Relaxed structures from a DFT study of interstitial Cu at the Ga core of the 30° Shockley partial in GaSb (F-43m)

They can include metastable forms and reference structures, such as a clean host or a free molecule. Learned potentials proposed many of the starting structures, and made any amorphous part.

The defect in the dipole's cell (CuGa288Sb288, charge -1), relaxed in r2SCAN:
577
Lattice="23.1983 -21.2788 1.0439 21.9976 21.2788 -0.9209 0 0 17.3492" pbc="T T T"
Sb 13.516 10.185 -0.385
Ga 31.076 11.062 -0.306
Sb 18.606 6.637 -0.193
Sb 26.133 6.617 -0.158
Ga 21.118 7.51 -0.158
Ga 28.631 7.495 -0.216
Sb 28.593 10.149 -0.222
Sb 21.087 10.165 -0.172
Ga 23.595 11.044 -0.166
Ga 16.044 11.057 -0.246
Sb 16.069 13.719 -0.216
Ga 26.093 14.586 -0.16
Sb 23.711 3.081 -0.072
Ga 18.673 3.984 -0.121
Ga 26.207 3.963 -0.096
Sb 23.594 13.701 -0.129
Ga 18.593 14.595 -0.14
Sb 26.121 17.243 -0.081
Sb 18.658 17.252 -0.05
Ga 21.179 18.153 -0.023
Sb 21.335 -0.452 0.077
Ga 23.826 0.428 0.059
Ga 16.459 0.45 0.062
Ga 34.699 0.77 0.096
Sb 14.017 -0.482 0.154
Ga 14.035 -3.145 0.309
Ga 29.058 -3.101 0.272
Sb 31.693 -7.494 0.436
Sb 34.235 -3.861 0.438
Ga 11.609 -6.83 0.506
Ga 34.212 -6.546 0.534
Sb 11.627 -4.216 0.513
Sb 9.078 -7.584 0.646
Ga 6.607 -3.129 0.777
Ga 36.8 -3.034 0.915
Sb 6.651 -0.451 0.937
Ga 4.215 0.481 1.049
Sb 44.598 -0.459 1.187
Ga 42.119 0.44 1.252
Sb 4.565 3.123 1.308
Sb 36.992 -0.415 1.44
Ga 7.12 3.992 1.377
Sb 7.178 6.653 1.481
Ga 37.314 4.057 1.616
Sb 37.358 6.694 1.66
Ga 9.715 7.507 1.694
Sb 12.36 3.047 1.835
Ga 32.362 7.561 1.809
Sb 32.34 10.201 1.836
Ga 12.255 11.109 1.755
Sb 34.862 3.179 1.874
Sb 14.811 6.638 1.866
Sb 29.891 6.621 1.941
Sb 17.311 10.177 1.938
Sb 10.368 -0.674 2.009
Ga 14.866 3.979 1.952
Ga 29.966 3.96 2.004
Sb 22.376 6.622 2.02
Ga 17.33 7.519 1.96
Ga 24.879 7.5 2.011
Sb 24.844 10.154 1.998
Ga 27.343 11.032 1.955
Ga 19.828 11.052 1.994
Sb 19.841 13.71 2.032
Sb 27.332 13.685 1.989
Sb 19.943 3.091 2.071
Sb 27.471 3.083 2.073
Ga 22.446 3.968 2.084
Ga 22.351 14.595 2.051
Sb 22.403 17.252 2.138
Ga 24.908 18.15 2.116
Sb 25.123 -0.457 2.22
Sb 32.629 -0.397 2.169
Ga 20.093 0.441 2.246
Ga 27.616 0.428 2.185
Sb 17.606 -0.45 2.292
Ga 12.734 0.439 2.266
Sb 20.255 -18.171 2.388
Ga 22.757 -17.271 2.352
Sb 22.828 -14.615 2.433
Ga 25.338 -13.727 2.444
Ga 22.827 -6.642 2.443
Sb 22.767 -3.989 2.374
Ga 17.752 -3.104 2.399
Ga 25.27 -3.108 2.378
Ga 17.848 -13.708 2.497
Sb 17.853 -11.058 2.525
Sb 25.365 -11.069 2.476
Ga 20.349 -10.177 2.477
Ga 27.88 -10.185 2.522
Sb 20.327 -7.524 2.46
Sb 27.876 -7.527 2.495
Ga 15.312 -6.664 2.541
Sb 15.271 -4.009 2.486
Sb 30.36 -3.97 2.478
Ga 32.868 -3.017 2.529
Ga 30.391 -6.628 2.577
Ga 10.336 -3.264 2.619
Cu 34.864 0.7 2.564
Sb 32.94 -11.092 2.687
Ga 12.849 -10.226 2.666
Sb 12.833 -7.582 2.699
Sb 35.474 -7.491 2.743
Ga 7.825 -6.714 2.831
Sb 7.841 -4.071 2.89
Ga 38.01 -6.649 2.987
Ga 8.112 0.454 2.996
Sb 38.063 -3.991 3.073
Ga 40.609 -3.125 3.171
Sb 3.054 -0.46 3.222
Ga 0.582 0.453 3.289
Sb 40.881 -0.471 3.406
Sb 8.431 3.07 3.532
Ga 38.412 0.406 3.575
Sb 38.525 3.095 3.742
Ga 10.998 3.888 3.926
Sb 10.994 6.579 3.896
Ga 36.11 7.548 3.851
Ga 33.637 4.132 4.04
Sb 33.594 6.75 3.979
Ga 13.514 7.507 4.007
Sb 13.516 10.185 3.952
Ga 31.092 11.055 4.027
Sb 18.599 6.63 4.145
Ga 28.64 7.507 4.115
Sb 28.6 10.161 4.112
Ga 16.04 11.064 4.095
Sb 16.059 13.729 4.128
Sb 16.15 3.091 4.164
Sb 31.21 3.08 4.17
Ga 18.666 3.974 4.219
Ga 26.211 3.964 4.236
Sb 26.143 6.62 4.176
Ga 21.112 7.507 4.18
Sb 21.088 10.164 4.164
Ga 23.596 11.046 4.17
Sb 23.604 13.705 4.206
Ga 18.584 14.598 4.204
Ga 26.108 14.592 4.175
Ga 31.321 0.4 4.342
Sb 23.716 3.084 4.261
Sb 18.64 17.255 4.298
Sb 26.158 17.252 4.252
Ga 21.159 18.15 4.322
Sb 21.387 -0.453 4.401
Sb 28.83 -0.453 4.393
Ga 16.29 0.446 4.43
Ga 23.872 0.432 4.379
Sb 23.996 -18.162 4.514
Ga 26.516 -17.261 4.529
Ga 21.506 -3.105 4.533
Sb 13.79 -0.476 4.548
Ga 19.01 -17.279 4.58
Sb 19.078 -14.619 4.648
Sb 26.592 -14.604 4.617
Ga 21.576 -13.728 4.611
Sb 21.596 -11.07 4.643
Ga 24.101 -10.185 4.641
Sb 24.086 -7.529 4.622
Ga 19.072 -6.647 4.63
Ga 26.596 -6.65 4.648
Sb 19.015 -3.994 4.565
Sb 26.543 -3.995 4.569
Ga 14.008 -3.126 4.649
Ga 29.05 -3.098 4.608
Ga 29.116 -13.722 4.683
Sb 29.155 -11.058 4.705
Ga 16.601 -10.187 4.705
Sb 16.58 -7.537 4.694
Sb 14.117 -11.095 4.8
Ga 31.681 -10.169 4.828
Sb 31.697 -7.493 4.771
Sb 34.245 -3.862 4.769
Ga 11.546 -6.654 4.852
Ga 34.217 -6.543 4.871
Sb 11.522 -3.983 4.865
Ga 34.849 0.687 4.946
Sb 9.071 -7.575 4.983
Ga 6.668 -3.142 5.107
Ga 36.82 -3.056 5.243
Sb 6.918 -0.476 5.214
Ga 4.417 0.453 5.34
Sb 44.518 -0.461 5.556
Ga 42.04 0.443 5.634
Sb 4.593 3.111 5.635
Sb 37.125 -0.444 5.718
Ga 7.135 3.983 5.696
Sb 7.19 6.648 5.806
Ga 37.311 4.046 5.93
Sb 37.356 6.685 6
Ga 9.722 7.505 6.025
Sb 34.867 3.13 6.114
Ga 12.255 11.108 6.092
Sb 12.321 3.028 6.191
Sb 14.798 6.622 6.208
Ga 32.359 7.567 6.178
Sb 32.339 10.205 6.187
Ga 14.847 3.955 6.297
Ga 29.947 3.975 6.317
Sb 29.883 6.632 6.281
Ga 17.321 7.508 6.298
Ga 24.881 7.498 6.342
Sb 17.309 10.169 6.272
Sb 24.843 10.152 6.334
Ga 19.827 11.046 6.329
Ga 27.342 11.027 6.293
Sb 27.327 13.679 6.332
Sb 19.948 3.091 6.405
Sb 27.46 3.083 6.413
Ga 22.45 3.969 6.418
Sb 22.378 6.622 6.354
Sb 19.845 13.704 6.364
Ga 22.356 14.593 6.382
Ga 24.919 18.156 6.439
Sb 32.788 -0.353 6.456
Ga 20.117 0.441 6.541
Ga 27.578 0.427 6.546
Sb 22.413 17.251 6.464
Sb 17.638 -0.456 6.561
Sb 25.095 -0.459 6.578
Sb 20.246 -18.169 6.731
Ga 22.751 -17.268 6.696
Sb 22.764 -3.991 6.716
Ga 17.753 -3.108 6.723
Ga 25.265 -3.11 6.717
Sb 22.824 -14.611 6.773
Ga 17.845 -13.714 6.831
Ga 25.333 -13.718 6.784
Sb 25.366 -11.061 6.813
Ga 20.347 -10.179 6.817
Sb 20.323 -7.526 6.804
Sb 27.884 -7.517 6.832
Ga 22.824 -6.645 6.785
Sb 15.274 -4.013 6.806
Sb 30.375 -3.955 6.809
Ga 32.883 -2.986 6.85
Ga 12.567 0.423 6.767
Sb 17.85 -11.062 6.866
Ga 27.883 -10.177 6.862
Ga 15.318 -6.668 6.865
Ga 30.402 -6.617 6.91
Sb 32.943 -11.094 7.023
Ga 12.848 -10.229 6.966
Sb 12.837 -7.588 6.963
Sb 35.472 -7.493 7.081
Ga 10.307 -3.26 7.144
Ga 7.819 -6.725 7.175
Ga 38.002 -6.638 7.337
Sb 7.817 -4.085 7.264
Sb 38.044 -3.976 7.434
Ga 40.59 -3.114 7.521
Sb 3.109 -0.452 7.484
Ga 7.94 0.481 7.501
Ga 0.632 0.453 7.568
Sb 10.291 -0.667 7.756
Sb 40.783 -0.454 7.799
Ga 38.288 0.459 7.936
Sb 8.393 3.093 7.888
Sb 38.507 3.126 8.085
Sb 10.984 6.585 8.237
Ga 36.102 7.559 8.186
Ga 10.976 3.9 8.275
Ga 33.648 4.015 8.294
Sb 33.615 6.671 8.313
Ga 13.509 7.507 8.345
Sb 13.516 10.184 8.288
Ga 16.044 11.057 8.429
Ga 31.076 11.061 8.365
Ga 31.382 0.456 8.547
Sb 16.17 3.088 8.5
Sb 31.182 3.11 8.495
Sb 18.607 6.636 8.481
Sb 26.132 6.618 8.515
Ga 21.119 7.509 8.516
Ga 28.628 7.498 8.457
Sb 21.089 10.164 8.501
Sb 28.593 10.151 8.452
Ga 23.596 11.043 8.508
Sb 16.07 13.721 8.457
Sb 23.595 13.7 8.545
Ga 18.595 14.596 8.535
Ga 26.095 14.584 8.514
Sb 23.708 3.081 8.601
Ga 18.674 3.983 8.553
Ga 26.204 3.965 8.575
Sb 26.123 17.241 8.592
Sb 18.66 17.253 8.622
Sb 21.332 -0.453 8.748
Sb 28.889 -0.447 8.701
Ga 23.822 0.427 8.725
Ga 16.459 0.45 8.736
Ga 21.182 18.152 8.652
Sb 24.009 -18.163 8.843
Sb 14.017 -0.482 8.828
Ga 19.008 -17.277 8.921
Ga 26.528 -17.264 8.855
Sb 26.598 -14.607 8.944
Sb 19 -3.991 8.905
Sb 26.55 -3.988 8.905
Ga 21.493 -3.105 8.87
Ga 29.061 -3.095 8.938
Sb 19.074 -14.617 8.988
Ga 21.573 -13.728 8.951
Ga 29.124 -13.733 9.013
Sb 21.598 -11.07 8.98
Sb 29.156 -11.066 9.04
Ga 16.589 -10.19 9.043
Ga 24.103 -10.183 8.98
Sb 16.563 -7.536 9.035
Sb 24.092 -7.527 8.959
Ga 19.057 -6.646 8.97
Ga 26.602 -6.644 8.984
Ga 14.035 -3.145 8.983
Sb 14.093 -11.07 9.138
Sb 31.691 -7.499 9.109
Sb 34.223 -3.873 9.103
Ga 31.68 -10.175 9.163
Ga 11.609 -6.83 9.18
Ga 34.211 -6.556 9.21
Sb 11.627 -4.216 9.188
Sb 9.078 -7.584 9.318
Ga 6.609 -3.129 9.45
Ga 36.771 -3.033 9.601
Sb 6.654 -0.451 9.611
Ga 4.219 0.481 9.722
Sb 44.603 -0.461 9.864
Ga 42.125 0.44 9.925
Sb 4.567 3.123 9.983
Sb 36.938 -0.391 10.08
Ga 7.121 3.991 10.052
Sb 7.179 6.652 10.156
Ga 37.314 4.039 10.295
Sb 37.349 6.682 10.336
Ga 9.715 7.505 10.369
Ga 12.256 11.102 10.43
Sb 12.36 3.047 10.509
Sb 34.823 3.223 10.502
Sb 14.812 6.637 10.54
Ga 32.357 7.567 10.479
Sb 32.337 10.206 10.509
Ga 14.867 3.978 10.627
Sb 29.886 6.629 10.617
Ga 17.332 7.516 10.634
Sb 17.313 10.174 10.61
Ga 27.344 11.032 10.631
Sb 10.369 -0.674 10.683
Sb 19.943 3.09 10.746
Sb 27.462 3.085 10.748
Ga 29.951 3.972 10.684
Sb 22.376 6.622 10.694
Ga 24.879 7.499 10.685
Sb 24.844 10.154 10.673
Ga 19.83 11.05 10.667
Sb 19.844 13.707 10.704
Sb 27.333 13.684 10.664
Ga 22.354 14.593 10.725
Sb 32.514 -0.434 10.796
Ga 27.596 0.43 10.845
Ga 22.447 3.968 10.759
Sb 22.407 17.25 10.811
Ga 24.912 18.149 10.789
Sb 25.108 -0.458 10.889
Ga 12.736 0.439 10.94
Ga 20.093 0.441 10.919
Ga 22.761 -17.27 11.027
Sb 22.764 -3.991 11.048
Sb 17.606 -0.45 10.966
Sb 20.26 -18.172 11.061
Sb 22.829 -14.614 11.108
Ga 25.339 -13.726 11.119
Sb 20.324 -7.528 11.134
Ga 22.824 -6.645 11.118
Ga 17.751 -3.104 11.073
Ga 25.266 -3.109 11.052
Ga 17.841 -13.717 11.172
Sb 17.848 -11.065 11.199
Sb 25.366 -11.068 11.15
Ga 20.345 -10.182 11.151
Ga 27.881 -10.185 11.196
Sb 27.875 -7.527 11.17
Ga 15.311 -6.664 11.215
Sb 15.271 -4.009 11.161
Sb 30.351 -3.975 11.153
Ga 32.863 -3.047 11.201
Ga 12.847 -10.225 11.342
Ga 30.391 -6.634 11.252
Ga 10.337 -3.263 11.294
Ga 34.811 0.707 11.322
Sb 32.941 -11.094 11.362
Sb 12.833 -7.582 11.374
Sb 35.477 -7.498 11.415
Ga 7.825 -6.713 11.504
Sb 7.841 -4.07 11.564
Ga 38.011 -6.65 11.659
Sb 38.063 -3.989 11.744
Ga 8.113 0.454 11.671
Ga 40.613 -3.127 11.843
Sb 3.062 -0.461 11.896
Ga 0.592 0.453 11.961
Sb 40.88 -0.472 12.076
Ga 38.403 0.381 12.194
Sb 8.432 3.07 12.207
Sb 38.53 3.075 12.413
Ga 36.108 7.546 12.527
Ga 10.998 3.887 12.601
Sb 10.995 6.578 12.571
Sb 13.517 10.182 12.628
Ga 33.631 4.161 12.67
Sb 33.584 6.772 12.657
Ga 13.515 7.504 12.682
Ga 31.09 11.061 12.7
Sb 16.151 3.091 12.839
Sb 31.209 3.081 12.836
Sb 18.6 6.629 12.82
Ga 28.638 7.507 12.794
Sb 21.089 10.163 12.839
Sb 28.599 10.161 12.79
Ga 23.597 11.046 12.846
Ga 16.042 11.059 12.766
Sb 16.063 13.723 12.796
Sb 23.716 3.084 12.939
Ga 18.667 3.973 12.895
Ga 26.211 3.965 12.915
Sb 26.142 6.62 12.852
Ga 21.113 7.506 12.855
Sb 23.606 13.704 12.881
Ga 18.588 14.593 12.875
Ga 26.109 14.592 12.851
Sb 26.159 17.252 12.928
Ga 31.254 0.395 12.963
Sb 18.646 17.249 12.967
Ga 21.163 18.149 12.993
Sb 21.383 -0.453 13.075
Sb 28.781 -0.458 13.064
Ga 16.292 0.446 13.106
Ga 23.867 0.433 13.053
Sb 23.999 -18.162 13.188
Ga 19.012 -17.281 13.249
Ga 26.519 -17.261 13.204
Sb 19.014 -3.995 13.24
Sb 26.538 -3.998 13.244
Ga 21.505 -3.106 13.207
Sb 13.791 -0.475 13.223
Sb 19.076 -14.622 13.322
Sb 26.594 -14.604 13.291
Ga 21.575 -13.73 13.285
Sb 21.594 -11.072 13.317
Ga 24.1 -10.186 13.315
Sb 24.084 -7.531 13.296
Ga 26.594 -6.652 13.324
Ga 19.071 -6.648 13.305
Ga 14.009 -3.125 13.324
Ga 29.045 -3.1 13.284
Ga 29.117 -13.722 13.357
Sb 29.155 -11.058 13.38
Ga 16.6 -10.188 13.38
Sb 16.579 -7.538 13.369
Sb 31.696 -7.497 13.447
Sb 34.245 -3.876 13.443
Sb 14.116 -11.096 13.475
Ga 31.681 -10.173 13.503
Ga 11.546 -6.652 13.527
Ga 34.219 -6.559 13.544
Sb 11.522 -3.981 13.54
Sb 9.069 -7.571 13.657
Ga 6.669 -3.143 13.782
Ga 34.863 0.697 13.833
Ga 36.816 -3.071 13.919
Sb 6.92 -0.477 13.889
Ga 4.42 0.453 14.016
Sb 44.525 -0.461 14.222
Ga 42.051 0.445 14.295
Sb 4.594 3.111 14.31
Sb 37.158 -0.456 14.389
Ga 7.136 3.983 14.371
Sb 7.19 6.648 14.481
Ga 37.333 4.033 14.603
Sb 37.355 6.678 14.674
Ga 9.722 7.505 14.699
Sb 34.854 3.193 14.779
Ga 12.256 11.106 14.767
Sb 12.321 3.028 14.866
Sb 14.799 6.621 14.883
Ga 32.35 7.58 14.856
Sb 17.309 10.168 14.946
Sb 32.336 10.215 14.862
Ga 14.847 3.955 14.972
Ga 29.962 3.964 15.001
Sb 22.378 6.622 15.03
Sb 29.884 6.625 14.957
Ga 17.322 7.507 14.972
Ga 24.881 7.498 15.02
Sb 24.843 10.152 15.01
Ga 19.828 11.045 15.004
Ga 27.342 11.028 14.97
Sb 19.846 13.703 15.039
Sb 27.327 13.679 15.009
Sb 32.701 -0.38 15.081
Sb 19.948 3.091 15.082
Sb 27.467 3.085 15.092
Ga 22.45 3.969 15.095
Ga 22.356 14.593 15.057
Sb 22.412 17.251 15.139
Ga 24.918 18.156 15.114
Sb 17.64 -0.455 15.238
Ga 20.119 0.441 15.218
Ga 27.562 0.43 15.23
Sb 25.084 -0.461 15.255
Sb 20.245 -18.168 15.403
Ga 22.751 -17.268 15.368
Sb 22.824 -14.611 15.447
Sb 22.761 -3.993 15.391
Ga 17.754 -3.108 15.398
Ga 25.263 -3.112 15.394
Ga 12.567 0.423 15.442
Ga 17.844 -13.717 15.506
Ga 25.334 -13.718 15.458
Sb 17.849 -11.065 15.54
Sb 25.367 -11.06 15.488
Ga 20.345 -10.182 15.492
Ga 27.884 -10.176 15.536
Sb 20.321 -7.528 15.478
Sb 27.885 -7.516 15.507
Ga 15.318 -6.667 15.54
Ga 22.822 -6.647 15.46
Sb 15.274 -4.013 15.48
Sb 30.373 -3.951 15.486
Ga 32.893 -3.013 15.531
Ga 12.848 -10.227 15.641
Sb 12.837 -7.586 15.637
Ga 30.404 -6.615 15.586
Sb 32.943 -11.094 15.698
Sb 35.473 -7.495 15.757
Ga 10.306 -3.259 15.819
Ga 7.819 -6.725 15.852
Sb 7.817 -4.085 15.94
Ga 38.007 -6.653 16.005
Sb 38.055 -3.994 16.102
Ga 40.598 -3.123 16.19
Sb 3.108 -0.452 16.158
Ga 0.63 0.454 16.241
Ga 7.94 0.481 16.177
Sb 10.29 -0.667 16.431
Sb 40.806 -0.463 16.453
Ga 38.32 0.433 16.648
Sb 8.393 3.093 16.563
Sb 38.505 3.11 16.766
Sb 10.984 6.586 16.913
Ga 36.107 7.564 16.861
Ga 10.976 3.9 16.95
Ga 33.673 4.034 17.039
Sb 33.617 6.686 16.98
Ga 13.509 7.508 17.021
Sb 16.169 3.088 17.175
Sb 31.21 3.086 17.173
Ga 31.382 0.422 17.288
Sb 28.879 -0.456 17.373
Sb 24.007 -18.162 17.517
Ga 26.527 -17.263 17.529
Ga 21.494 -3.104 17.546
Ga 19.004 -17.28 17.595
Sb 26.598 -14.606 17.619
Ga 21.573 -13.73 17.625
Sb 24.091 -7.529 17.633
Ga 19.059 -6.644 17.644
Sb 19 -3.989 17.579
Sb 26.548 -3.992 17.58
Sb 19.073 -14.619 17.662
Ga 29.124 -13.732 17.687
Sb 21.598 -11.072 17.655
Sb 29.157 -11.065 17.715
Ga 16.592 -10.186 17.718
Ga 24.103 -10.185 17.654
Sb 16.565 -7.534 17.709
Ga 26.601 -6.647 17.659
Sb 14.096 -11.066 17.811
Ga 31.681 -10.172 17.838
